Computed values

Ca4S3Cl2 (space group C2/m)
functional: r²SCAN+rVV10
average Bader charge of Ca: 1.53 e
average Bader charge of S: -1.49 e
average Bader charge of Cl: -0.83 e

Ba6AsTe2I3 (space group C2/m, monoclinic)
functional: r²SCAN+rVV10
average Bader charge of Ba: 1.29 e
average Bader charge of As: -1.97 e
average Bader charge of Te: -1.51 e
average Bader charge of I: -0.92 e

Y2Pt8As (space group Amm2)
functional: r²SCAN
average Bader charge of Y: 1.94 e
average Bader charge of Pt: -0.52 e
average Bader charge of As: 0.28 e

AgYBaSe3 (space group P21/m, monoclinic)
functional: r²SCAN+rVV10
average Bader charge of Ag: 0.15 e
average Bader charge of Ba: 1.46 e
average Bader charge of Y: 1.96 e
average Bader charge of Se: -1.19 e

IrTiBa4O8 (space group Cmmm, orthorhombic)
functional: r²SCAN
average Bader charge of Ba: 1.55 e
average Bader charge of Ti: 2.28 e
average Bader charge of Ir: 1.72 e
average Bader charge of O: -1.27 e

ErMnGe (space group Pnma)
functional: r²SCAN
average Bader charge of Er: 1.47 e
average Bader charge of Mn: 0.19 e
average Bader charge of Ge: -1.67 e

AgPt2Mg5 (space group Pbam, orthorhombic)
functional: r²SCAN
average Bader charge of Mg: 1.54 e
average Bader charge of Pt: -2.89 e
average Bader charge of Ag: -1.93 e

Re2HgSrO8 (space group C2/m, monoclinic)
functional: r²SCAN+rVV10
average Bader charge of Sr: 1.72 e
average Bader charge of Hg: 0.10 e
average Bader charge of Re: 2.95 e
average Bader charge of O: -0.97 e

RuNiScP2 (space group I-4m2, tetragonal)
functional: r²SCAN
average Bader charge of Sc: 1.61 e
average Bader charge of Ni: 0.04 e
average Bader charge of Ru: -0.33 e
average Bader charge of P: -0.66 e

PdSrBa (space group P3m1, trigonal)
functional: r²SCAN+rVV10
average Bader charge of Ba: 0.87 e
average Bader charge of Sr: 0.88 e
average Bader charge of Pd: -1.75 e

C9H10EuN3O9 (space group P-1, triclinic)
functional: r²SCAN+rVV10
average Bader charge of Eu: 2.24 e
average Bader charge of C: 0.68 e
average Bader charge of O: -1.27 e
average Bader charge of N: -0.53 e
average Bader charge of H: 0.47 e

C24H26N4S2 (space group P-1, triclinic)
functional: r²SCAN+rVV10
average Bader charge of C: 0.16 e
average Bader charge of H: 0.02 e
average Bader charge of N: -1.27 e
average Bader charge of S: 0.29 e

Ir4La2As3P (space group P-4m2, tetragonal)
functional: r²SCAN
average Bader charge of La: 1.61 e
average Bader charge of Ir: -0.68 e
average Bader charge of As: -0.09 e
average Bader charge of P: -0.22 e

SrLi2SiS4 (space group I-42m, tetragonal)
functional: r²SCAN
average Bader charge of Li: 0.89 e
average Bader charge of Sr: 1.57 e
average Bader charge of Si: 2.72 e
average Bader charge of S: -1.52 e

InY5Te4 (space group I4/m, tetragonal)
functional: r²SCAN+rVV10
average Bader charge of Y: 1.65 e
average Bader charge of In: -2.08 e
average Bader charge of Te: -1.54 e

Sc2At2Cl (space group C2/m)
functional: r²SCAN+rVV10
average Bader charge of Sc: 1.03 e
average Bader charge of At: -0.63 e
average Bader charge of Cl: -0.81 e

Ac3I2O10 (space group I4/mmm, tetragonal)
functional: r²SCAN
average Bader charge of Ac: 2.37 e
average Bader charge of I: 2.78 e
average Bader charge of O: -1.27 e

CuTaO3 (space group R-3)
functional: r²SCAN
average Bader charge of Cu: 0.86 e
average Bader charge of Ta: 2.91 e
average Bader charge of O: -1.26 e

Cu4Ho3Si4 (space group Immm, orthorhombic)
functional: r²SCAN
average Bader charge of Ho: 1.56 e
average Bader charge of Cu: -0.32 e
average Bader charge of Si: -0.85 e

Na2CuN4O12 (space group P21/c, monoclinic)
functional: r²SCAN+U
average Bader charge of Na: 0.92 e
average Bader charge of Cu: 1.27 e
average Bader charge of N: 0.91 e
average Bader charge of O: -0.56 e

MnNiP (space group P-62m)
functional: r²SCAN
average Bader charge of Mn: 0.91 e
average Bader charge of Ni: -0.01 e
average Bader charge of P: -0.90 e

Ba3Pd4Bi4 (space group Immm)
functional: r²SCAN+rVV10
average Bader charge of Ba: 1.30 e
average Bader charge of Pd: -0.65 e
average Bader charge of Bi: -0.33 e

CaFeO5As (space group P212121, orthorhombic)
functional: r²SCAN+U
average Bader charge of Ca: 1.66 e
average Bader charge of Fe: 1.92 e
average Bader charge of As: 2.80 e
average Bader charge of O: -1.28 e

Fe2YB2 (space group I4/mmm, tetragonal)
functional: r²SCAN
average Bader charge of Y: 1.75 e
average Bader charge of Fe: 0.14 e
average Bader charge of B: -1.01 e